First-principles data

RbPtO6I in P312, +1.6% biaxial strain in the (11-20) plane, other dimensions held / N12-SX / calculated minimum direct energy gap: 3.824 eV
TaNi2 intermetallic in Fd-3m / revTPSS / N(E) within ~0.4 eV of EF: 1.229 states/eV per atom
NiRe2O8 (nickel rhenium oxide) in P-3m1 / PBEsol / hole effective mass (harmonic mean over directions): 3.299 mₑ / highest spin moment of any atom: 1.609 μ_B
Au2CuSn intermetallic in R3m, -1% biaxial strain in the (10-10) plane / HSE06 (remark: doubtful) / energy relative to the unstrained structure: -0.590 meV/atom
SnGeO4 in I41md / PBEsol / calculated bandgap: 1.1 eV
ZrTiMo intermetallic in P3m1 / r2SCAN+rVV10 / N(E) within ~0.2 eV of EF: 0.894 states/eV per atom / Fermi-surface average of vF: 2.970 10⁵ m/s
Ca2P in Pnnm / WC / N(E) within ~0.2 eV of EF: 0.953 states/eV per atom
In6NP4As in P3m1 / PET-OMAD-S (machine-learned potential) (remark: without LO-TO splitting) / ω_max(Γ): 495 cm^-1
Cu3In intermetallic in P63/mmc / LAK (remark: doubtful: it includes the strain energy of another functional's geometry) / ΔHf: 0.0 eV/atom
La6MoS12 (lanthanum molybdenum sulfide) in R-3 / HSE06 / ρ: 4.349 g cm⁻³ / average nearest-neighbor distance: 2.643 Å / cell parameter a: 12.13 Å / unit-cell edge length c: 11.81 Å / mean radius of the first coordination shell around the sulfur site: 2.752 Å
SrCdSi in I-4m2, on the lattice of SrAgSi / r2SCAN / resistivity ρ at 300 K: 60 μΩ·cm
Cu3Au-type VIr3, at 6 GPa / CHGNet 0.3.0 (machine-learned potential) / lowest optical phonon frequency at Γ (imaginary shown as negative): 62.09 cm^-1